First-principles data

r2SCAN gives SrAl2TiO6 (space group Imm2) a calculated Eg^dir of 2.440 eV.
CHGNet 0.3.0+D3(BJ) (machine-learned potential) gives Ruddlesden-Popper Ba2SnO4 (-1.2% (001) biaxial strain) a lowest zone-center optical phonon frequency (negative if imaginary) of 68.03 1/cm.
HSE06 gives ordered AlP0.2As0.8 (space group I-4m2) a calculated Eg^dir of 2.311 eV.
PBE gives Nb2Ti2CN3 (space group Cmmm) (-2.25% [001] uniaxial strain) an electronic DOS in a window of about ±0.2 eV centered on the Fermi energy of 0.401 states/eV per atom, an E_strain of 6.570 meV atom⁻¹ and a stress along the uniaxial loading direction (positive for tension) of -9.085 GPa.
PBE+D3(BJ) predicts that MgSn3O4 (space group Cm) (+1.2% [001] uniaxial strain) has an average transverse strain of -0.155 %.
RPBE predicts that V2AgO4 (space group I4_1/amd) (magnetic ordering: ferromagnetic) has a calculated energy band gap of 0.00 eV.
rev-vdW-DF2 predicts that Zr2Sn3S5Se5 (space group P3m1) has a volumetric mass density of 4.945 g/cm3, a ⟨dNN⟩ of 2.640 angstrom, a lattice parameter a of 3.751 angstrom, a c of 30.14 angstrom and an average Zr-site bond length (6 nearest neighbors) of 2.614 angstrom.
PBE gives Hf3InN4 (space group Pm-3m) an electronic DOS in a window of about ±0.2 eV centered on the Fermi energy of 0.288 states/eV per atom.